Relaxed structures from a DFT study of these cases:
- interstitial C in Ti5Si3 (P63/mcm)
- interstitial C next to a vacancy of Ti in Ti5Si3 (P63/mcm)
- C on Si's site in Ti5Si3 (P63/mcm)
- C on Si's site near Si on Ti's site in Ti5Si3 (P63/mcm)

They can include metastable forms and reference structures, such as a clean host or a free molecule. Learned potentials proposed many of the starting structures, and made any amorphous part.

A periodic cell (CSi72Ti120), relaxed in r2SCAN:
193
Lattice="14.8872 0 0 -7.4436 12.8927 0 0 0 15.3462" pbc="T T T"
C 0 0 0
Ti 3.709 2.141 0
Ti 11.178 2.141 0
Ti 0 4.283 0
Ti 7.444 4.298 0
Ti 0 8.595 0
Ti 7.444 8.61 0
Ti -3.734 10.751 0
Ti 3.734 10.751 0
Ti 13.102 0 1.238
Ti 0.892 1.546 1.238
Ti -6.551 11.347 1.238
Si 2.964 0 1.304
Ti 5.599 0 1.279
Si 10.379 0 1.279
Ti 8.378 1.61 1.282
Si 5.985 2.527 1.27
Si -1.482 2.567 1.304
Si 2.254 3.904 1.279
Si 9.706 3.92 1.27
Ti -2.8 4.849 1.279
Ti 4.649 4.832 1.282
Si -0.804 6.447 1.27
Ti 1.86 6.442 1.282
Si 6.639 6.446 1.27
Ti 9.304 6.451 1.282
Ti 4.644 8.043 1.279
Ti -2.795 8.061 1.282
Si -5.19 8.989 1.279
Si 2.263 8.973 1.27
Si 5.962 10.326 1.304
Si -1.458 10.366 1.27
Ti 0.935 11.283 1.282
Ti 3.731 2.159 2.563
Ti 11.152 2.152 2.563
Ti 0.004 4.311 2.563
Ti 7.444 4.298 2.557
Ti 0 8.595 2.557
Ti 7.448 8.582 2.563
Ti -3.712 10.734 2.563
Ti 3.708 10.741 2.563
Ti 1.86 0 3.845
Si 4.523 0 3.827
Ti 9.304 0 3.838
Si 11.972 0 3.821
Ti -0.93 1.611 3.845
Ti 6.511 1.612 3.835
Si 1.458 2.525 3.821
Si 8.899 2.525 3.843
Si -2.261 3.917 3.827
Si 5.181 3.924 3.843
Ti 2.792 4.836 3.838
Ti 10.236 4.832 3.835
Ti -1.859 6.445 3.835
Si 0.808 6.449 3.843
Ti 5.585 6.448 3.835
Si 8.251 6.444 3.843
Ti -4.652 8.057 3.838
Ti 2.792 8.06 3.835
Si -2.263 8.969 3.843
Si 5.182 8.976 3.827
Si -5.986 10.368 3.821
Si 1.455 10.368 3.843
Ti -0.933 11.28 3.835
Ti 6.514 11.282 3.845
Ti 3.719 2.148 5.116
Ti 11.167 2.146 5.116
Ti 0.001 4.295 5.116
Ti 7.444 4.298 5.116
Ti 0 8.595 5.116
Ti 7.445 8.598 5.116
Ti -3.725 10.744 5.116
Ti 3.724 10.746 5.116
Si 2.915 0 6.395
Ti 5.581 0 6.393
Si 10.36 0 6.395
Ti 13.024 0 6.393
Ti 0.932 1.614 6.393
Ti 8.373 1.612 6.396
Si -1.458 2.525 6.395
Si 5.984 2.526 6.393
Si 2.264 3.921 6.395
Si 9.707 3.919 6.393
Ti -2.791 4.833 6.393
Ti 4.653 4.835 6.396
Si -0.804 6.445 6.393
Ti 1.861 6.447 6.396
Si 6.639 6.447 6.393
Ti 9.305 6.445 6.396
Ti -2.791 8.057 6.396
Ti 4.653 8.059 6.393
Si -5.18 8.972 6.395
Si 2.264 8.974 6.393
Si -1.46 10.366 6.393
Si 5.986 10.368 6.395
Ti -6.512 11.279 6.393
Ti 0.93 11.281 6.396
Ti 3.721 2.149 7.673
Ti 11.166 2.149 7.673
Ti 0 4.297 7.673
Ti 7.444 4.298 7.673
Ti 0 8.595 7.673
Ti 7.444 8.596 7.673
Ti -3.722 10.744 7.673
Ti 3.722 10.744 7.673
Ti 1.864 0 8.953
Si 4.527 0 8.951
Ti 9.306 0 8.954
Si 11.972 0 8.951
Ti -0.932 1.614 8.953
Ti 6.514 1.612 8.95
Si 1.458 2.525 8.951
Si 8.903 2.526 8.953
Si -2.264 3.921 8.951
Si 5.18 3.919 8.953
Ti 2.791 4.833 8.954
Ti 10.234 4.835 8.95
Ti -1.861 6.447 8.95
Si 0.804 6.445 8.953
Ti 5.583 6.445 8.95
Si 8.248 6.447 8.953
Ti -4.653 8.059 8.954
Ti 2.791 8.057 8.95
Si -2.264 8.974 8.953
Si 5.18 8.972 8.951
Si -5.986 10.368 8.951
Si 1.46 10.366 8.953
Ti -0.93 11.281 8.95
Ti 6.512 11.279 8.953
Ti 3.72 2.146 10.23
Ti 11.168 2.148 10.23
Ti -0.001 4.295 10.23
Ti 7.444 4.298 10.23
Ti 0 8.595 10.23
Ti 7.443 8.598 10.23
Ti -3.724 10.746 10.23
Ti 3.725 10.744 10.23
Si 2.915 0 11.526
Ti 5.584 0 11.508
Si 10.364 0 11.519
Ti 13.027 0 11.501
Ti 0.93 1.611 11.501
Ti 8.376 1.612 11.511
Si -1.458 2.525 11.526
Si 5.988 2.525 11.504
Si 2.261 3.917 11.519
Si 9.706 3.924 11.504
Ti -2.792 4.836 11.508
Ti 4.652 4.832 11.511
Si -0.808 6.449 11.504
Ti 1.859 6.445 11.511
Si 6.636 6.444 11.504
Ti 9.303 6.448 11.511
Ti -2.792 8.06 11.511
Ti 4.652 8.057 11.508
Si -5.182 8.976 11.519
Si 2.263 8.969 11.504
Si -1.455 10.368 11.504
Si 5.986 10.368 11.526
Ti -6.514 11.282 11.501
Ti 0.933 11.28 11.511
Ti 3.735 2.152 12.783
Ti 11.156 2.159 12.783
Ti -0.004 4.311 12.783
Ti 7.444 4.298 12.789
Ti 0 8.595 12.789
Ti 7.439 8.582 12.783
Ti -3.708 10.741 12.783
Ti 3.712 10.734 12.783
Si 11.923 0 14.042
Si 1.482 2.567 14.042
Si -5.962 10.326 14.042
Ti 1.785 0 14.108
Si 4.508 0 14.068
Ti 9.288 0 14.067
Ti -0.892 1.546 14.108
Ti 6.509 1.61 14.064
Si 8.902 2.527 14.076
Si -2.254 3.904 14.068
Si 5.181 3.92 14.076
Ti 2.8 4.849 14.067
Ti 10.239 4.832 14.064
Ti -1.86 6.442 14.064
Si 0.804 6.447 14.076
Si 8.248 6.446 14.076
Ti 5.583 6.451 14.064
Ti -4.644 8.043 14.067
Ti 2.795 8.061 14.064
Si -2.263 8.973 14.076
Si 5.19 8.989 14.068
Si 1.458 10.366 14.076
Ti -0.935 11.283 14.064
Ti 6.551 11.347 14.108

A periodic cell (CSi72Ti119), relaxed in r2SCAN:
192
Lattice="14.8872 0 0 -7.4436 12.8927 0 0 0 15.3462" pbc="T T T"
Ti 7.462 4.295 -0.001
Ti 3.722 10.747 0.001
Ti 0.005 4.29 0.2
Si 13.414 2.341 1.08
Ti 0.973 1.55 1.243
Ti 5.598 0 1.271
Si 10.365 0.003 1.312
Ti 8.386 1.622 1.261
Si 5.995 2.526 1.273
Si 2.257 3.894 1.33
Si 9.726 3.929 1.305
Ti 4.648 4.826 1.279
Ti 1.886 6.444 1.28
Si 6.635 6.444 1.277
Si -0.777 6.478 1.31
Ti 9.304 6.452 1.274
Ti 4.642 8.045 1.28
Ti -2.79 8.057 1.277
Si -5.179 8.972 1.272
Si 2.259 8.973 1.277
Si 5.99 10.336 1.278
Si -1.457 10.368 1.29
Ti -6.505 11.274 1.278
Ti 0.933 11.288 1.283
Ti 5.581 12.817 1.277
Si -4.503 12.879 1.284
Ti -2.714 4.746 1.43
Ti 3.734 2.145 2.552
Ti 11.258 2.202 2.558
C -1.477 3.445 2.558
Ti 7.44 4.306 2.558
Ti 0.003 8.608 2.564
Ti 7.443 8.595 2.558
Ti -3.725 10.742 2.558
Ti 3.727 10.736 2.557
Ti -0.968 1.723 3.685
Ti 1.861 0.002 3.839
Si 4.529 0 3.826
Si 11.987 0.012 3.811
Ti 6.52 1.61 3.832
Si 1.5 2.534 3.806
Si 8.907 2.528 3.803
Si 5.179 3.916 3.838
Ti 2.802 4.858 3.835
Ti 10.168 4.871 3.839
Ti 5.566 6.444 3.836
Si 0.779 6.454 3.785
Si 8.224 6.465 3.837
Ti -4.655 8.068 3.837
Ti 2.782 8.059 3.836
Si -2.263 9 3.831
Si 5.176 8.971 3.838
Si -5.985 10.368 3.844
Si 1.463 10.375 3.843
Ti -0.923 11.294 3.844
Ti 6.518 11.278 3.841
Ti 9.319 0.006 3.854
Ti -1.893 6.514 3.872
Si 12.456 4 4.036
Ti -0.004 4.305 4.916
Ti 3.724 2.139 5.117
Ti 11.12 2.115 5.133
Ti 7.446 4.296 5.115
Ti 0 8.602 5.117
Ti 7.437 8.6 5.121
Ti -3.719 10.753 5.118
Ti 3.729 10.761 5.116
Si -1.459 2.552 6.292
Si 2.912 0.001 6.4
Ti 5.581 0.002 6.397
Ti 13.038 0.012 6.385
Ti 0.924 1.609 6.377
Ti 8.374 1.61 6.387
Si 5.983 2.527 6.391
Si 2.233 3.922 6.351
Si 9.7 3.927 6.42
Ti 4.636 4.833 6.392
Si -0.792 6.44 6.383
Ti 1.858 6.449 6.374
Si 6.631 6.445 6.391
Ti 9.296 6.452 6.394
Ti -2.785 8.061 6.389
Ti 4.651 8.061 6.395
Si -5.18 8.976 6.392
Si 2.266 8.975 6.39
Si -1.457 10.371 6.398
Si 5.985 10.374 6.398
Ti -6.512 11.281 6.396
Ti 0.932 11.283 6.403
Si 2.919 12.887 6.43
Ti -2.794 4.855 6.455
Ti -0.018 4.283 7.631
Ti 3.711 2.158 7.667
Ti 11.192 2.162 7.676
Ti 7.433 4.299 7.675
Ti 0.003 8.594 7.672
Ti 7.442 8.595 7.675
Ti -3.722 10.747 7.675
Ti 3.72 10.737 7.676
Si 11.97 0 8.939
Ti -0.934 1.617 8.923
Ti 6.512 1.616 8.946
Si 1.446 2.531 8.935
Si 8.906 2.529 8.939
Ti 2.782 4.828 8.94
Si 0.801 6.433 8.933
Ti -4.653 8.059 8.948
Ti 2.789 8.05 8.949
Si -2.262 8.971 8.95
Ti 1.855 0.003 8.956
Si 4.523 0.007 8.95
Ti 9.304 -0.001 8.962
Si -2.253 3.925 8.98
Si 5.174 3.922 8.955
Ti 10.238 4.839 8.968
Ti -1.855 6.445 8.956
Ti 5.581 6.447 8.952
Si 8.248 6.446 8.951
Si 5.178 8.97 8.955
Si -5.985 10.367 8.957
Si 1.456 10.362 8.962
Ti -0.933 11.282 8.954
Ti 6.513 11.279 8.955
Ti 11.164 2.148 10.231
Ti 3.707 2.155 10.229
Ti 0.007 4.302 10.231
Ti 7.445 4.297 10.23
Ti -0.002 8.579 10.233
Ti 7.442 8.594 10.231
Ti -3.719 10.746 10.231
Ti 3.722 10.746 10.232
Si 2.917 0.002 11.512
Si 10.365 0.002 11.522
Ti 13.032 0.001 11.493
Ti 0.932 1.617 11.505
Ti 8.373 1.612 11.499
Si -1.449 2.532 11.481
Si 5.98 2.526 11.5
Si 2.25 3.924 11.529
Si 9.707 3.92 11.523
Ti -2.788 4.828 11.539
Ti 4.644 4.836 11.513
Si -0.807 6.433 11.527
Ti 1.85 6.442 11.522
Si 6.636 6.445 11.507
Ti 9.303 6.447 11.507
Ti -2.792 8.051 11.506
Ti 4.652 8.057 11.51
Si -5.18 8.972 11.505
Si 2.261 8.966 11.507
Si -1.455 10.36 11.511
Si 5.984 10.366 11.511
Ti -6.513 11.28 11.513
Ti 0.934 11.278 11.516
Ti -1.862 12.89 11.508
Ti 3.722 2.152 12.79
Ti 11.19 2.165 12.785
Ti -0.021 4.289 12.83
Ti 7.437 4.3 12.786
Ti 0.003 8.581 12.794
Ti 7.443 8.593 12.786
Ti -3.72 10.742 12.786
Ti 3.718 10.734 12.787
Ti -0.914 1.599 14.007
Si 8.898 2.53 14.032
Si 4.529 12.883 14.042
Ti 1.867 0.004 14.073
Si 4.531 -0.001 14.064
Ti 9.303 0 14.075
Ti 6.516 1.612 14.058
Si 1.459 2.54 14.079
Si 5.184 3.921 14.071
Ti 2.792 4.831 14.088
Ti 10.251 4.839 14.076
Ti -1.867 6.442 14.085
Si 0.791 6.42 14.111
Ti 5.585 6.444 14.066
Si 8.255 6.443 14.064
Ti 2.781 8.045 14.07
Ti -4.652 8.059 14.065
Si -2.265 8.967 14.061
Si 5.175 8.966 14.071
Si -5.981 10.365 14.07
Si 1.458 10.364 14.071
Ti -0.929 11.279 14.065
Ti 6.514 11.271 14.067
Si -2.241 3.906 14.169
Ti 3.727 2.145 15.344
Ti 11.113 2.126 15.328
Ti -0.007 8.602 15.345
Ti 7.445 8.587 15.341
Ti -3.712 10.742 15.344

A periodic cell (CSi72Ti119), relaxed in r2SCAN:
192
Lattice="14.8872 0 0 -7.4436 12.8927 0 0 0 15.3462" pbc="T T T"
Ti 3.724 2.144 0.01
Ti 11.162 2.145 0
Ti 7.444 4.295 0.001
Ti 0.047 4.343 0.335
Ti 5.586 0.003 1.277
Si 10.359 0.002 1.28
Ti 13.018 0.006 1.277
Ti 0.916 1.551 1.284
Ti 8.376 1.612 1.275
Si 5.994 2.521 1.288
Si 13.413 2.535 1.315
Si 9.707 3.919 1.28
Ti 4.681 4.818 1.278
Ti 12.072 4.864 1.284
Si 6.642 6.448 1.273
Ti 9.31 6.446 1.283
Si -0.867 6.518 1.291
Ti 1.885 6.477 1.277
Ti -2.818 8.095 1.265
Ti 4.65 8.063 1.286
Si 2.26 8.998 1.279
Si 9.691 8.977 1.274
Si -1.464 10.384 1.274
Si 5.983 10.37 1.274
Ti -6.516 11.285 1.284
Ti 0.924 11.296 1.267
Si -4.52 12.885 1.287
Si 2.289 3.88 1.416
Ti -0.012 8.617 2.545
Ti 3.735 2.128 2.57
Ti 11.164 2.148 2.558
Ti 7.451 4.3 2.558
C 1.093 4.929 2.558
Ti 7.436 8.591 2.558
Ti -3.728 10.74 2.558
Ti 3.728 10.749 2.558
Si 0.783 6.489 3.7
Ti 9.305 0.001 3.841
Si 11.969 0.001 3.835
Ti 6.523 1.599 3.849
Ti 13.97 1.576 3.831
Si 1.49 2.437 3.824
Si 8.903 2.523 3.835
Si 5.2 3.905 3.836
Si 12.623 3.902 3.8
Ti 2.83 4.84 3.838
Ti 10.236 4.825 3.839
Ti 5.586 6.442 3.829
Si 8.251 6.443 3.842
Ti -1.921 6.464 3.832
Ti -4.65 8.054 3.832
Ti 2.791 8.091 3.837
Si -2.267 8.982 3.828
Si 5.183 8.974 3.842
Si 1.458 10.376 3.828
Si 8.899 10.351 3.841
Ti -0.926 11.282 3.839
Ti 6.516 11.286 3.832
Si -2.905 12.879 3.842
Ti -5.564 12.851 3.851
Ti 0.063 4.316 4.78
Ti 3.739 2.134 5.122
Ti 11.161 2.148 5.115
Ti 7.445 4.29 5.12
Ti -0.003 8.599 5.105
Ti 7.443 8.589 5.121
Ti -3.72 10.737 5.119
Ti 3.72 10.746 5.114
Si -1.435 2.553 6.324
Si 2.243 3.914 6.325
Si -0.798 6.409 6.335
Ti 1.852 6.436 6.301
Si 10.365 0.001 6.4
Ti 13.034 0.012 6.388
Ti 0.938 1.601 6.383
Ti 8.376 1.609 6.4
Si 5.989 2.522 6.407
Si 9.707 3.918 6.402
Ti 4.646 4.825 6.395
Ti 12.093 4.826 6.38
Si 6.637 6.44 6.394
Ti 9.306 6.442 6.394
Ti -2.784 8.041 6.383
Ti 4.653 8.053 6.392
Si -5.176 8.966 6.395
Si 2.264 8.965 6.391
Si -1.457 10.36 6.394
Si 5.985 10.368 6.391
Ti -6.51 11.273 6.395
Ti 0.932 11.278 6.392
Si -4.521 12.883 6.41
Ti -1.854 12.887 6.402
Ti 0.008 4.292 7.601
Ti 3.709 2.159 7.671
Ti 11.186 2.156 7.667
Ti 7.445 4.295 7.679
Ti -0.004 8.575 7.657
Ti 7.444 8.592 7.675
Ti -3.718 10.74 7.677
Ti 3.721 10.742 7.672
Si 11.975 0.003 8.946
Ti -0.932 1.621 8.934
Si 1.446 2.533 8.945
Si -2.243 3.929 8.946
Ti 2.787 4.827 8.936
Ti -1.844 6.441 8.929
Si 0.809 6.429 8.92
Ti 2.791 8.05 8.944
Si -2.261 8.966 8.947
Si 1.455 10.358 8.947
Ti -0.934 11.278 8.949
Ti 6.513 11.279 8.95
Ti 1.855 0.003 8.958
Si 4.522 0.006 8.954
Ti 6.515 1.614 8.96
Si 8.913 2.526 8.952
Si 5.178 3.92 8.957
Ti 10.247 4.837 8.955
Ti 5.585 6.446 8.954
Si 8.251 6.443 8.955
Ti -4.652 8.056 8.952
Si 5.178 8.97 8.951
Si -5.985 10.366 8.954
Ti 1.866 12.89 8.951
Ti 3.707 2.159 10.238
Ti 11.18 2.157 10.231
Ti 0.009 4.303 10.231
Ti 7.445 4.295 10.235
Ti 0.001 8.577 10.224
Ti 7.442 8.594 10.231
Ti -3.721 10.744 10.231
Ti 3.72 10.747 10.227
Si 2.913 0.005 11.515
Si 10.365 0.009 11.51
Ti 13.034 0.009 11.506
Ti 0.934 1.628 11.533
Ti 8.374 1.617 11.51
Si -1.441 2.54 11.516
Si 5.976 2.527 11.515
Si 2.25 3.933 11.542
Si 9.712 3.923 11.516
Ti -2.783 4.829 11.528
Ti 4.645 4.839 11.518
Si -0.805 6.432 11.517
Ti 1.852 6.446 11.526
Si 6.636 6.446 11.511
Ti 9.303 6.448 11.512
Ti -2.792 8.051 11.504
Ti 4.653 8.061 11.508
Si -5.181 8.973 11.508
Si 2.262 8.971 11.505
Si -1.455 10.36 11.507
Si 5.984 10.371 11.507
Ti -6.514 11.282 11.509
Ti 0.933 11.282 11.502
Ti -1.866 12.891 11.513
Ti 3.703 2.155 12.805
Ti 11.182 2.163 12.795
Ti 7.441 4.298 12.79
Ti 0.002 8.579 12.791
Ti 7.441 8.597 12.787
Ti -3.724 10.749 12.784
Ti 3.72 10.746 12.783
Ti -0.001 4.307 12.86
Ti 1.85 0.015 14.079
Si 4.522 0.004 14.068
Ti 9.303 0.003 14.062
Si 11.969 0.001 14.06
Ti 6.512 1.615 14.069
Ti 13.948 1.614 14.082
Si 8.905 2.529 14.062
Si 1.43 2.55 14.126
Si -2.228 3.927 14.137
Si 5.174 3.924 14.07
Ti 10.25 4.835 14.074
Si 0.789 6.432 14.136
Ti 5.579 6.45 14.069
Si 8.25 6.445 14.07
Ti -1.866 6.458 14.078
Ti -4.657 8.065 14.067
Ti 2.78 8.057 14.067
Si -2.269 8.982 14.052
Si 5.174 8.974 14.068
Si -5.988 10.374 14.066
Si 1.456 10.372 14.054
Ti -0.932 11.29 14.06
Ti 6.511 11.285 14.067
Ti 2.777 4.832 14.161
Ti -0.004 8.617 15.34
Ti 7.438 8.598 15.341
Ti -3.727 10.749 15.342
Ti 3.716 10.749 15.342

A periodic cell (CSi72Ti119), relaxed in r2SCAN:
192
Lattice="14.8872 0 0 -7.4436 12.8927 0 0 0 15.3462" pbc="T T T"
Ti 11.165 2.148 0
Ti 0.004 4.287 0.003
Ti 7.439 4.3 0.003
Ti -0.004 8.593 0.003
Ti 7.448 8.606 0.003
Ti 3.721 10.744 0
Si 2.934 0 1.145
Ti 0.921 1.589 1.228
Ti -6.523 11.304 1.228
Ti 5.588 0 1.299
Si 10.364 0 1.296
Ti 13.024 0 1.261
Ti 8.377 1.616 1.281
Si 5.986 2.527 1.291
Si 13.427 2.519 1.287
Si 2.269 3.906 1.286
Si 9.707 3.928 1.276
Ti -2.788 4.831 1.278
Ti 4.653 4.839 1.273
Si -0.802 6.437 1.283
Ti 1.863 6.436 1.285
Si 6.641 6.455 1.283
Ti 9.307 6.457 1.285
Ti -2.79 8.053 1.273
Ti 4.656 8.062 1.278
Si -5.175 8.986 1.286
Si 2.264 8.965 1.276
Si -1.457 10.366 1.291
Si 5.984 10.374 1.287
Ti 0.933 11.277 1.281
Ti 3.714 2.083 2.541
Ti -3.73 10.81 2.541
Ti 11.159 2.161 2.553
Ti 0.013 4.277 2.557
Ti 7.448 4.306 2.56
Ti 0.004 8.587 2.56
Ti 7.457 8.616 2.557
Ti 3.716 10.732 2.553
Si 4.605 0 3.847
Ti 9.277 0 3.84
Si 11.904 0 3.809
Ti 6.536 1.619 3.837
Si 1.499 2.49 3.818
Si 8.912 2.537 3.846
Si -2.246 3.894 3.843
Si 5.171 3.9 3.828
Ti 2.79 4.83 3.836
Ti 10.245 4.844 3.834
Ti -1.869 6.446 3.833
Si 0.801 6.435 3.841
Ti 5.575 6.447 3.833
Si 8.245 6.457 3.841
Ti 2.802 8.049 3.834
Ti -4.653 8.062 3.836
Si -2.272 8.993 3.828
Si 5.198 8.999 3.843
Si -5.944 10.403 3.818
Si 1.468 10.356 3.846
Ti -0.908 11.274 3.837
Ti 14.002 1.502 3.886
Ti 6.558 11.39 3.886
Ti 3.721 2.1 5.13
Ti 11.171 2.138 5.122
Ti 0.018 4.26 5.109
Ti 7.441 4.304 5.111
Ti -0.003 8.588 5.111
Ti 7.461 8.633 5.109
Ti -3.723 10.792 5.13
Ti 3.728 10.755 5.122
C 14.797 0 5.184
Ti 0.872 1.493 6.322
Ti -6.572 11.4 6.322
Ti 5.599 0 6.377
Si 10.359 0 6.402
Ti 13.036 0 6.405
Ti 8.376 1.616 6.4
Si 5.989 2.527 6.384
Si 13.398 2.567 6.417
Si 2.258 3.894 6.397
Si 9.704 3.926 6.381
Ti -2.801 4.85 6.397
Ti 4.649 4.834 6.392
Si -0.801 6.439 6.378
Ti 1.863 6.433 6.39
Si 6.642 6.454 6.378
Ti 9.306 6.46 6.39
Ti 4.642 8.043 6.397
Ti -2.794 8.058 6.392
Si -5.186 8.999 6.397
Si 2.261 8.967 6.381
Si 5.954 10.326 6.417
Si -1.454 10.365 6.384
Ti 0.933 11.277 6.4
Si 2.968 0 6.525
Ti 3.744 2.18 7.686
Ti 11.145 2.154 7.684
Ti 0.005 4.302 7.672
Ti 7.442 4.301 7.669
Ti -0.002 8.592 7.669
Ti 7.448 8.591 7.672
Ti -3.699 10.713 7.686
Ti 3.702 10.739 7.684
Si 4.51 0 8.919
Si 1.456 2.521 8.928
Si -2.262 3.915 8.944
Ti 10.234 4.833 8.949
Ti -1.857 6.441 8.946
Ti 5.587 6.451 8.946
Ti 2.791 8.059 8.949
Si 5.182 8.978 8.944
Si -5.988 10.372 8.928
Ti 1.857 0 9.007
Ti 9.291 0 8.96
Si 11.959 0 8.952
Ti 6.508 1.611 8.956
Ti 13.951 1.606 8.97
Si 8.894 2.527 8.961
Si 5.186 3.93 8.964
Ti 2.795 4.836 8.952
Si 0.808 6.444 8.952
Si 8.252 6.449 8.952
Ti -4.648 8.057 8.952
Si -2.258 8.963 8.964
Si 1.45 10.366 8.961
Ti -0.936 11.282 8.956
Ti 6.507 11.287 8.97
Ti 3.72 2.149 10.23
Ti 11.163 2.149 10.235
Ti 0.003 4.291 10.228
Ti 7.446 4.304 10.231
Ti 0.003 8.589 10.231
Ti 7.447 8.601 10.228
Ti -3.723 10.744 10.23
Ti 3.72 10.744 10.235
Si 2.917 0 11.503
Ti 5.588 0 11.509
Si 10.358 0 11.513
Ti 13.022 0 11.511
Ti 0.932 1.615 11.507
Ti 8.373 1.614 11.514
Si -1.458 2.526 11.511
Si 5.986 2.529 11.508
Si 2.265 3.921 11.508
Si 9.707 3.922 11.509
Ti -2.791 4.834 11.51
Ti 4.655 4.84 11.508
Si -0.803 6.442 11.507
Ti 1.861 6.446 11.511
Ti 9.305 6.447 11.511
Si 6.64 6.451 11.507
Ti -2.789 8.052 11.508
Ti 4.653 8.059 11.51
Si -5.178 8.971 11.508
Si 2.264 8.971 11.509
Si -1.457 10.363 11.508
Si 5.985 10.367 11.511
Ti -6.512 11.278 11.507
Ti 0.93 11.279 11.514
Ti 3.726 2.145 12.78
Ti 11.164 2.15 12.789
Ti 0.001 4.298 12.787
Ti 7.447 4.303 12.79
Ti 0.004 8.59 12.79
Ti 7.445 8.595 12.787
Ti -3.717 10.747 12.78
Ti 3.72 10.743 12.789
Ti 1.86 0 14.007
Si 4.512 0 14.097
Ti 9.303 0 14.073
Si 11.969 0 14.065
Ti -0.931 1.611 14.061
Ti 6.511 1.61 14.063
Si 1.461 2.526 14.056
Si 8.9 2.527 14.07
Si -2.261 3.918 14.071
Si 5.185 3.927 14.053
Ti 2.796 4.837 14.065
Ti 10.236 4.836 14.067
Ti -1.857 6.443 14.069
Si 0.807 6.443 14.073
Ti 5.587 6.45 14.069
Si 8.25 6.45 14.073
Ti -4.647 8.055 14.065
Ti 2.792 8.057 14.067
Si -2.259 8.966 14.053
Si 5.182 8.975 14.071
Si -5.983 10.367 14.056
Si 1.457 10.366 14.07
Ti -0.933 11.283 14.063
Ti 6.513 11.282 14.061
Ti 3.735 2.176 15.331
Ti -3.709 10.716 15.331
